| Crystal | Case | Functional | Remark | Result |
|---|---|---|---|---|
| wurtzite AlN with Li on 16.7% of the cation sites and Ta on 16.7% of the cation sites | stress-free, one quasi-random Al32Li8Ta8N48 cell | HSE06 hybrid DFT | - | longitudinal sound velocity v$_{33}$^D 6.85 km s⁻¹ |
| wurtzite GaN alloyed with Mg and Si at 8.33% and 8.33% of the cation sites, respectively | unstressed single-domain crystal, disorder represented by a single Ga$_{40}$Mg$_4$Si$_4$N$_{48}$ quasirandom cell | r2SCAN+rVV10 | not checked against measurements | second-order elastic constant C11 353 GPa; second-order elastic constant C12 133 GPa; second-order elastic constant C13 98 GPa; second-order elastic constant C33 381 GPa; second-order elastic constant C44 95 GPa |